Simulation summary

At the an independent-particle absorption spectrum (r²SCAN, shifted to HSE06+D3's gap) level, CaGa$_{2}$Te$_{2}$S$_{2}$ in R$\bar{3}$m shows a calculated energy of the absorption threshold above the fundamental gap of 0.22 eV.
At the r²SCAN level, a (010)-oriented surface of Sn$_{3}$WO$_{6}$ (tin tungsten oxide) in P$\bar{1}$ shows an IP of 5.57 eV.
According to r²SCAN+rVV10, LiAgIn$_{2}$S$_{4}$ (lithium silver indium sulfide) in I$\bar{4}$ has a shear modulus of 16 GPa and a modulus of elasticity in tension of 42 GPa.
According to phonons alone in PBEsol, with the spins held in order, at 300 K, InCr2Te4 in Fd-3m has an intrinsic (phonon-limited) resistivity ρ at 300 K of 100.14 uOhm cm and an electron MFP for e-ph scattering ℓ$_{e}$-ph(300 K) of 5.8 nm.
According to r²SCAN+rVV10, WBSe$_{3}$ in R3m has a theoretical density of 7.60 g/cm3, an energy above the convex hull of competing phases of 15 meV per atom and a crystal binding energy relative to isolated atoms of 5.01 eV atom⁻¹.
According to HSE, K2Cd2W2Te4Br3Cl3 in P-3 has a calculated VBM–CBM gap of 1.40 eV.
According to r²SCAN, Ru4Ga4Ge4Si in Cmce has a theoretical density of 8.32 g/cm3, an energy above the convex hull of competing phases of 111 meV per atom and a crystal binding energy relative to isolated atoms of 4.62 eV atom⁻¹.
At the r²SCAN level, Y$_{4}$AsS$_{3}$ in I4/mmm shows a bulk modulus of 94 GPa.